Calculations on a Zn atom (bonded to 4 O at 1.96 to 2.02 Å; 2.5 Å from the defect's centre; 3.9 Å into the amorphous InGaZnO4 from the interface) at an O vacancy with added H (charge +3; 1.6 Å into the amorphous InGaZnO4 from the interface) in a stack of amorphous Al2O3 film on amorphous InGaZnO4 with HSE06 (remark: one small model of the interface; includes a wider rearrangement of the stack; an unsure alignment; atoms move off their sites; the passivant doesn't stay bonded at the defect) yield a ground-state intrinsic atomic orbital (IAO) charge on the zinc atom of 1.52 e.